InGaS$_3$ (space group P6$_1$, No. 169), neutral $\mathrm{v_{S}}$ defect (site 1 of 3), 30-site supercell, all Δμ = 0 relative to the elemental phases | PET-OMAD-S (machine-learned potential) | formation energy 2.2 eV